Calculated properties

compound, case, theory, remark, adsorption free energy in the harmonic approximation at 200 °C and 10 Pa [eV], adsorption free energy in the harmonic approximation at 300 °C and 10 Pa [eV], adsorption free energy in the harmonic approximation at 400 °C and 10 Pa [eV]
MeCpH adsorbed on Rh(111), MeCpH: 1-methylcyclopentadiene, optB88-vdW//rev-vdW-DF2, the same calculation in rev-vdW-DF2 missed its lab check on binding energies, -0.89, -0.60, -0.31
Al(Me-amd)(CH3)2 adsorbed on Ru(10-11), "Me-amd: N,N'-dimethylacetamidinate", rev-vdW-DF2, "this method missed its lab check on binding energies; some starts fell apart, so it may be short-lived", -1.36, -0.98, -0.61
SiHF3 adsorbed on Si-terminated Mo3Si(110), -, r2SCAN+rVV10//rev-vdW-DF2, the same calculation in rev-vdW-DF2 missed its lab check on binding energies, 0.29, 0.54, 0.79
CH3CCH adsorbed on Cu(111), -, optB88-vdW//rev-vdW-DF2, the same calculation in rev-vdW-DF2 missed its lab check on binding energies, -0.01, 0.24, 0.49
CH3CHO adsorbed on Si-terminated IrSi(011) (axes b < a < c), -, RPBE//rev-vdW-DF2, the same calculation in rev-vdW-DF2 missed its lab check on binding energies, 0.62, 0.90, 1.18
CH2NH adsorbate on Mo(321), -, optB88-vdW//rev-vdW-DF2, the same calculation in rev-vdW-DF2 missed its lab check on binding energies, -1.29, -1.03, -0.76
SiCl2F2 adsorbate on the silicon-terminated (112) face of tetragonal-phase WSi2, -, r2SCAN+rVV10//rev-vdW-DF2, the same calculation in rev-vdW-DF2 missed its lab check on binding energies, 0.86, 1.09, 1.33
SiCl2I2(ads) on hex. MoSi2(10-11) (Si-term.), -, r2SCAN+rVV10//rev-vdW-DF2, the same calculation in rev-vdW-DF2 missed its lab check on binding energies, 0.69, 0.96, 1.22
NO/IrAl(110) with mixed Al/Ir termination, -, rev-vdW-DF2, this method missed its lab check on binding energies, -0.81, -0.57, -0.34
WO2Br2 adsorbate on W(110), -, optB88-vdW//rev-vdW-DF2, the same calculation in rev-vdW-DF2 missed its lab check on binding energies; a bond is so stretched that an adsorbate may be little more than its pieces, -3.23, -2.94, -2.66
Al(CH3CH(CH2)CH3)2Cp adsorbed on Al-terminated γ-TiAl(110), -, rev-vdW-DF2, "this method missed its lab check on binding energies; some starts fell apart, so it may be short-lived", 0.66, 0.98, 1.29
HCHO adsorbate on Ir(111), -, r2SCAN+rVV10//rev-vdW-DF2, "the same calculation in rev-vdW-DF2 missed its lab check on binding energies; some starts fell apart, so it may be short-lived", 0.01, 0.28, 0.54
CH3CN adsorbed on Ni/Si-terminated NiSi(111), -, rev-vdW-DF2, this method missed its lab check on binding energies, -0.54, -0.26, 0.01
SiF2I2 adsorbed on Si-terminated NbSi2(10-12), -, optB88-vdW//rev-vdW-DF2, the same calculation in rev-vdW-DF2 missed its lab check on binding energies, 0.71, 0.96, 1.22
SiHI3 adsorbed on Si-terminated C49-TiSi2(021) (axes a < c < b), -, optB88-vdW//rev-vdW-DF2, the same calculation in rev-vdW-DF2 missed its lab check on binding energies, 0.60, 0.86, 1.12
AlI/CoAl(110) with mixed Al/Co termination, -, r2SCAN+rVV10//rev-vdW-DF2, the same calculation in rev-vdW-DF2 missed its lab check on binding energies; the slab's lower magnetic state isn't used, -2.36, -2.11, -1.87
TaCl4 adsorbed on N-terminated ε-TaN(10-11), -, r2SCAN+rVV10//rev-vdW-DF2, the same calculation in rev-vdW-DF2 missed its lab check on binding energies, -3.93, -3.64, -3.35
RuF4 adsorbed on Ru/Si-terminated CsCl-type RuSi(110), -, rev-vdW-DF2, this method missed its lab check on binding energies, -2.25, -1.94, -1.64
CH3CH2OH adsorbate on Ni(111), -, r2SCAN+rVV10//rev-vdW-DF2, the same calculation in rev-vdW-DF2 missed its lab check on binding energies, 0.37, 0.61, 0.84
AlBr2I adsorbed on Al-terminated Al3Ti(110), -, rev-vdW-DF2, this method missed its lab check on binding energies, -0.92, -0.65, -0.38
SiH2Cl2 surface species on a CoSi2(111) slab with silicon termination, -, rev-vdW-DF2, this method missed its lab check on binding energies, 0.81, 1.04, 1.26
Al(N(CH3)2)Cl2/Al3Ta(110) (Al-terminated), -, optB88-vdW//rev-vdW-DF2, the same calculation in rev-vdW-DF2 missed its lab check on binding energies, -1.31, -1.02, -0.73
CH3C(CH2)CH3 on the Al-terminated (001) surface of θ-phase CuAl2, -, r2SCAN+rVV10//rev-vdW-DF2, the same calculation in rev-vdW-DF2 missed its lab check on binding energies, 0.15, 0.42, 0.69